DFT results

LDA gives rocksalt SrO with 8 Sr replaced by Ba in a supercell of 16 formula units (one quasi-random realization, no residual stress) (remark: not checked against measurements) an energy relative to 0.5 rock-salt SrO + 0.5 rock-salt BaO of 57.5 meV per formula unit.